Simulation summary

## freestanding (100)-oriented rutile SnO2 (P42/mnm) film 8 cation layers thick, bare
r2SCAN+rVV10 results
remark: not checked against measurements
mean bond length in cation plane 1 from each surface, averaged over both sides: 2.046 angstrom
mean bond length in cation plane 2 from each surface, averaged over both sides: 2.061 angstrom
mean bond length in cation plane 3 from each surface, averaged over both sides: 2.062 angstrom
mean bond length in cation plane 4 from each surface, averaged over both sides: 2.062 angstrom

## freestanding HfO2 membrane with (011) faces and 4 cation layers, derived from the polar oIII polymorph (Pca2_1), polar axis c, bare
r2SCAN+rVV10 results
remark: not checked against measurements; it may have no barrier to the lower form; only metastable
average bond length in cation layer 1 from the positive polar surface: 2.037 angstrom
average bond length in cation layer 2 from the positive polar surface: 2.109 angstrom
average bond length in cation layer 3 from the positive polar surface: 2.124 angstrom
average bond length in cation layer 4 from the positive polar surface: 2.075 angstrom